DFT results

1. MnMg6O8 in #225: PBE0-1/3 calculated energy gap 5.81 eV
2. Ag3AuS2 in R32: LDA electron effective mass m* 0.38 m_0